Calculated properties

Q: What does HSE06 give for a configurationally random alloy of In4.5Ga2.5Te10 (R32)?
A: The calculated band gap is 1.8 eV.

Task: estimate the r2SCAN result for a (2-1-14) slab of murchisite (Cr5S6) (P-31c) (outermost layer 3 S, subsurface 5 Cr).
Answer: directionally averaged tensile surface stress 1.6 N/m

Task: estimate the HSE06 result for a pair made of a Ca-for-Hf substitution and interstitial H in baddeleyite-type hafnia (remark: the host may rearrange around Ca_Hf–H_i(+1)).
Answer: magnetic moment (q = +1) 0 Bohr magnetons

Q: What does r2SCAN give for K2 Mo1 O3 S1 (1 0 0) (C2/m) (outermost layer K, subsurface O, from the bulk band edges)?
A: The electron affinity χ is 0.9 eV.

Q: What does r2SCAN give for an isolated Al impurity in B2 Mg1 Ni3 (P6422) (remark: it replaces Mg)?
A: The solution energy at the solubility limit is 0.29 eV and the solute relaxation volume is -1.7 Å³ per solute atom.

Task: estimate the r2SCAN result for Sb on Si's site next to a vacancy of Si in diamond cubic Si (Fd-3m).
Answer: (+1/0) charge transition level above the VBM 0.03 eV, acceptor ionization energy (0/−1) 0.51 eV and (−1/−2) charge transition level above the VBM 0.88 eV

Task: estimate the r2SCAN result for a pair made of a substitutional Bi impurity and a substitutional Ga impurity in germanium.
Answer: binding energy (positive = bound) for (Bi_Ge-Ga_Ge) (q = 0) formed from Bi_Ge (q = +1) + Ga_Ge (q = -1) 0.41 eV

Task: estimate the r2SCAN result for the (11-1) surface of MnOF2 (P21/c) (ending in F over F and MnF, from the bulk band edges).
Answer: electron affinity χ 5.5 eV